Computed values

cubic indium phosphide (space group F-43m), gallium substitutional on phosphorus, charge 0, spin 1, about C3v symmetry, nucleus: P with 4 In at 2.53 to 2.56 Å, 4.34 Å from the atom with the most spin, mean of 3 alike by HSE06 (remark: the ground state is unsure; the isotropic part lacks core polarization) -> ³¹P isotropic hyperfine interaction a_iso 7.50 MHz, ³¹P anisotropic hyperfine coupling constant b (A∥ = a + 2b) 5.16 MHz
zinc-blende GaP (space group F-43m), Cd on Ga's site next to Zn on Ga's site, charge -1, spin 1/2, about Cs symmetry, nucleus: P with 2 Ga at 2.31 Å, 1 Zn at 2.36 Å and 1 Cd at 2.55 Å, with the most spin by DD-PBE0 on HSE06 geometries (remark: the isotropic part lacks core polarization) -> ³¹P isotropic hyperfine interaction a_iso 46.4 MHz, ³¹P anisotropic hyperfine coupling constant b (A∥ = a + 2b) 99.2 MHz